With r2SCAN, we obtain for vacancy-mediated sodium diffusion in orthorhombic ZrSi₂ (space group Cmcm) (Si-site substitution with a V_Si partner, c < a < b setting) a QTAIM charge of Na in the ground-state configuration of 0.75 e, a μ(Na) in the lowest-energy state of 0 μB, a relaxation volume Ω_rel of the lowest-energy state of 4.7 Å^3, a minimum Na-Zr distance in the ground state of 2.76 Å and a minimum Na-Si distance in the ground state of 2.90 Å.

With r2SCAN, we obtain for an extra Na atom in amorphous TiB2 (relaxed from the largest voids, mean over sites) (remark: a learned potential made the glass) a Bader charge of Na at rest of 0.77 e, a volume enclosed by the zero-flux surfaces around Na at its equilibrium site of 6.9 Å^3, a μ(Na) at the equilibrium site of 0 μB and a relaxed NN distance around Na of 2.34 Å.

Calculations on an extra Na atom in amorphous Ni55W45 (relaxed from the largest voids, mean over sites) with r2SCAN (remark: a learned potential made the glass) yield a Bader charge of Na at rest of 0.73 e, a volume enclosed by the zero-flux surfaces around Na at its equilibrium site of 6.4 Å^3, a μ(Na) at the equilibrium site of 0 μB and a relaxed NN distance around Na of 2.48 Å.

With r2SCAN, we obtain for one added atom of sodium in cubic NbC (space group Fm3̄m) (in a C site, the original C pushed off it) a QTAIM atomic charge q(Na) of 0.64 e, a μ(Na) of 0 μB, a relaxation volume of 17.7 Å^3, a nearest Na–C separation of 2.26 Å and a nearest Na–Nb separation of 2.41 Å.